Calculated properties

When ordered CdSe0.25S0.75 (No. 31) is calculated with r2SCAN+rVV10 and r2SCAN, the elastic constant (C11) is 82.1 GPa, the elastic constant (C12) is 53.1 GPa, the elastic constant (C13) is 46.1 GPa, the elastic constant (C22) is 82.0 GPa, the elastic constant (C23) is 46.2 GPa and the elastic constant (C33) is 91.5 GPa.

We ran DFT-r2SCAN on Na2PdS2 (No. 36) and found that its elastic constant (C11) is 127 GPa, its elastic constant (C12) is 26.5 GPa, its elastic constant (C13) is 25.1 GPa, its elastic constant (C22) is 56.0 GPa, its elastic constant (C23) is 34.6 GPa and its elastic constant (C33) is 52.8 GPa.